- Ti3Cu (space group Pm-3n): BEEF-vdW (remark: without LO-TO splitting) top zone-centre optical mode 300 cm-1